First-principles data

Y2SiO5(11-1) (C2/c) deposited on TmOI(001) (P4/nmm) by r2SCAN+rVV10 with HSE06 band edges (remark: 4f levels left out) -> valence band offset (film relative to the substrate) -0.26 eV, conduction band offset (film relative to the substrate) 2.28 eV
I4/mmm CaO2(001) on R-3m SrNiF6(11-20) by r2SCAN+rVV10 with HSE06 band edges -> valence band offset (film relative to the substrate) 2.46 eV, conduction band offset (film relative to the substrate) 3.73 eV
F-43m GaAs(110) on Pnma YScO3(001) by r2SCAN+rVV10 with HSE06 band edges -> valence band offset (film relative to the substrate) 2.65 eV, conduction band offset (film relative to the substrate) -2.34 eV
BAs(111)B (F-43m) deposited on La2O3(0001) (P-3m1) by r2SCAN+rVV10 with HSE06 band edges -> valence band offset (film relative to the substrate) 2.98 eV, conduction band offset (film relative to the substrate) -0.54 eV
Ima2 Sr2In2O5(100) on Fm-3m NiO(100) by r2SCAN+rVV10 with HSE06 band edges -> valence band offset (film relative to the substrate) 1.65 eV, conduction band offset (film relative to the substrate) -0.68 eV
Fd-3m Si(110) on I-42d AgGaS2(110) by HSE06 (remark: this method missed its lab check) -> valence band offset (film relative to the substrate) 1.08 eV, conduction band offset (film relative to the substrate) -0.07 eV
ZnTe(110) (F-43m) deposited on LaAlO3(110) (Pm-3m) by r2SCAN+rVV10 with HSE06 band edges -> valence band offset (film relative to the substrate) 2.54 eV, conduction band offset (film relative to the substrate) -0.29 eV
SrWO4(001) (I41/a) deposited on Gd3NbO7(010) (Cmcm) by r2SCAN+rVV10 with HSE06 band edges (remark: 4f levels left out) -> valence band offset (film relative to the substrate) -1.83 eV, conduction band offset (film relative to the substrate) -0.14 eV
ZrO2(001) (P42/nmc) deposited on MgGeO3(110) (C2/c) by r2SCAN+rVV10 with HSE06 band edges -> valence band offset (film relative to the substrate) -0.56 eV, conduction band offset (film relative to the substrate) 0.55 eV
LaScO3(100) (Pnma) deposited on InGaSb2(100) (P-4m2) [zincblende (110)] by r2SCAN+rVV10 with HSE06 band edges -> valence band offset (film relative to the substrate) -3.41 eV, conduction band offset (film relative to the substrate) 2.31 eV
P-4m2 InGaAs2(100) [zincblende (110)] on P-4m2 AlInP2(100) [zincblende (110)], fit 2 by r2SCAN+rVV10 with dielectric-dependent hybrid r2SCAN band edges (remark: not checked against measurements) -> valence band offset (film relative to the substrate) 0.87 eV, conduction band offset (film relative to the substrate) -0.91 eV
AlInN2(110) (Pmc21) [wurtzite (10-10)] deposited on MgF2(101) (P42/mnm) by r2SCAN+rVV10 with HSE06 band edges -> valence band offset (film relative to the substrate) 4.35 eV, conduction band offset (film relative to the substrate) -2.76 eV
MgTe2O5(110) (Pbcn) deposited on MoSe2(0001) (P63/mmc) by r2SCAN+rVV10 with HSE06 band edges -> valence band offset (film relative to the substrate) -0.61 eV, conduction band offset (film relative to the substrate) 1.26 eV
I-42d AgGaS2(110) on I-42d AgAlS2(110), fit 3 by r2SCAN+rVV10 with HSE06 band edges (remark: this method missed its lab check) -> valence band offset (film relative to the substrate) 0.32 eV, conduction band offset (film relative to the substrate) -0.60 eV
Fm-3m Na2O(110) on Cmce LaOS(201) by r2SCAN+rVV10 with HSE06 band edges -> valence band offset (film relative to the substrate) -0.58 eV, conduction band offset (film relative to the substrate) 0.50 eV
In2S3(001) (I41/amd) deposited on CsPbCl3(100) (Pm-3m) by r2SCAN+rVV10 with HSE06 band edges -> valence band offset (film relative to the substrate) -0.93 eV
InSb(110) (F-43m) deposited on Si3Ge(112) (P-4m2) [diamond structure (110)] by r2SCAN+rVV10 with HSE06 band edges -> valence band offset (film relative to the substrate) 0.11 eV, conduction band offset (film relative to the substrate) -0.62 eV
MgGeP2(001) (I-42d) deposited on AlGaAs2(001) (P-4m2) [zincblende (100)] by HSE06 (remark: not checked against measurements) -> valence band offset (film relative to the substrate) -0.40 eV, conduction band offset (film relative to the substrate) -0.09 eV
Na3AgO2(110) (Ibam) deposited on CdS(110) (F-43m) by r2SCAN+rVV10 with HSE06 band edges -> valence band offset (film relative to the substrate) 1.03 eV, conduction band offset (film relative to the substrate) 1.21 eV
CaWO4(001) (I41/a) deposited on Ag2BaS2(0001) (P-3m1) by r2SCAN+rVV10 with HSE06 band edges -> valence band offset (film relative to the substrate) -3.16 eV, conduction band offset (film relative to the substrate) 0.43 eV
NbRuSb(100) (F-43m) deposited on AcOCl(001) (P4/nmm) by r2SCAN+rVV10 with HSE06 band edges -> valence band offset (film relative to the substrate) 3.56 eV, conduction band offset (film relative to the substrate) -1.13 eV
Ag2SiO3(001) (P212121) deposited on Rb2ZnCl4(001) (Pnma) by r2SCAN+rVV10 with HSE06 band edges -> valence band offset (film relative to the substrate) 1.49 eV, conduction band offset (film relative to the substrate) -2.46 eV
AlInAs2(100) (P-4m2) [zincblende (110)] deposited on MnPS3(001) (C2/m) by r2SCAN+rVV10 with HSE06 band edges -> valence band offset (film relative to the substrate) 1.43 eV, conduction band offset (film relative to the substrate) -0.16 eV
R-3m RbTbS2(10-14) on C2/c Ta2O5(100) by r2SCAN+rVV10 with HSE06 band edges (remark: 4f levels left out) -> valence band offset (film relative to the substrate) 2.74 eV, conduction band offset (film relative to the substrate) 1.17 eV